DFT results

| Compound | Symmetry | Case | Functional | Remark | Result |
|---|---|---|---|---|---|
| ordered Sc0.25In0.25Al0.5N | I-4, tetragonal | Sn atom occupying an In lattice site, 1 out of 4 | r2SCAN | - | substitutional energy 1.86 eV |
| Ag12 Ga1 In2 Sn1 | I4/mmm, tetragonal | - | PBE | doubtful: it includes the strain energy of another functional's geometry | mixing energy relative to Ag6InSn and Ag6InGa in the P4/mmm structure 4.357 meV/atom |
| ordered Sn0.5Si0.5O2 | P21, monoclinic | - | PBEsol | - | crystal density 3.994 g/cc; average distance from each atom to its closest neighbor 1.749 Å; lattice parameter a 5.316 Å; unit cell dimension b 4.219 Å; unit-cell edge length c 7.816 Å; β (conventional cell) 90.03 degrees |
| Hf1 Se1 Te1 | P3m1, trigonal | - | rev-vdW-DF2 | - | heat of formation -1.08 eV atom⁻¹ |